ordered CaZnSi0.5Ge0.5 (space group P-6m2) | PET-OMAD-S (machine-learned potential) | mean atomic volume: 20.6 Å3/atom
Ra3Sr3Se2O4 (space group P-1) | GGA-PBEsol | min. optical phonon freq. at Γ (imag. as negative): 45.42 cm⁻¹ | mean electronic dielectric constant ε∞: 4.643 | n∞ (orientational average): 2.155
ordered Si0.5Ge0.5Cl2 (space group Pmn21) | PET-OMat-S+D3(BJ) (machine-learned potential) (remark: without LO-TO splitting) | ω_max(Γ): 590 cm⁻¹
Ta5Fe (space group Cmmm) | HSE | density of states N(E) averaged over approximately EF ± 0.2 eV: 0.587 states/eV per atom
GeSeSO8 (space group Cm) | r2SCAN+rVV10 | electron effective mass: 0.67 mₑ
ordered HgS0.75Te0.25 (space group Pmn21) | r2SCAN+D4 | mean atomic volume: 27.9 Å3/atom
LaPdIrGe2 (space group I-4m2) | N12 | mean atomic volume: 18.4 Å3/atom
NbPdGa (space group I4mm) | HSE (remark: doubtful: it includes the strain energy of another functional's geometry) | formation energy from the elements: -0.57 eV per atom
ordered MnFeHf0.5Zr0.5Si2 (space group C222) | r²SCAN | unit cell dimension a: 5.211 angstrom | unit-cell edge length b: 10.51 angstrom | c: 5.213 angstrom | density ρ: 7.019 g/cc | average nearest-neighbor distance: 2.435 angstrom | smallest first-neighbour distance of silicon: 2.299 angstrom
Fr2KYI6 (space group Fm-3m), in the Fr2KYBr6 lattice | r²SCAN (remark: without LO-TO splitting) | ω_max(Γ): 239 cm⁻¹
Ag5Cu3 (space group P4/mmm), -1.5% uniaxial strain along [110] | EAM (force field) | E_strain: 0.470 meV atom⁻¹ | uniaxial stress (+ tensile, − compressive): -0.645 GPa
Zr4RuAlN2 (space group P-6m2) | PET-MAD-S 1.6 (machine-learned potential) | mean atomic volume: 15.8 Å3/atom